Q: What does rMS-RPBEl give for Ba2In2AsP (space group Pmn21, no. 31) (remark: doubtful: it includes the strain energy of another functional's geometry)?
A: The formation energy referenced to the Pnma phases of BaInP and BaInAs is 2.058 meV atom⁻¹.